formula  space group  case  functional  result  lab value
NaO  P6̄2m  -2.4% equibiaxial strain in (112̄0), other strain components zero  PBE  lowest zone-center optical phonon frequency (negative if imaginary) 158.1 cm⁻¹; mean clamped-ion dielectric constant 2.477; polarization-averaged long-wavelength refractive index 1.574  -
HfWTi₂O₈  P4̄m2  -  CHGNet 0.3.0 (machine-learned potential)  lowest zone-center optical phonon frequency (negative if imaginary) -193.2 cm⁻¹  -
ordered CoGe₀.₂₅Si₀.₇₅  R3  at 3 GPa  PBE  lowest zone-center optical phonon frequency (negative if imaginary) 179.1 cm⁻¹  -
RhCo₃  R3̄m  -  PET-OMat-S (machine-learned potential)  lowest zone-center optical phonon frequency (negative if imaginary) 92.66 cm⁻¹  -
GaAlNP  P6̄m2  -  PET-OMAD-S (machine-learned potential)  lowest zone-center optical phonon frequency (negative if imaginary) -362.3 cm⁻¹  -
Sc₄AlGaN₆  C2/m  biaxial ε∥ = +2.4%, (001) plane  PBEsol  lowest zone-center optical phonon frequency (negative if imaginary) 12.58 cm⁻¹; mean clamped-ion dielectric constant 9.575; polarization-averaged long-wavelength refractive index 3.094  -
NaNbSe₂  P6₃/mmc  -  vdW-DF-cx  lowest zone-center optical phonon frequency (negative if imaginary) 39.48 cm⁻¹  -
stibiocolumbite (SbNbO₄)  -  biaxial ε∥ = +0.5%, (001) plane  PBEsol  lowest zone-center optical phonon frequency (negative if imaginary) 44.57 cm⁻¹; mean clamped-ion dielectric constant 6.304; polarization-averaged long-wavelength refractive index 2.511  unstrained SbNbO4 (stibiocolumbite, Pna21): refractive index = 2.4588 (at 589 nm, greatest principal value, natural mineral, may contain Ta)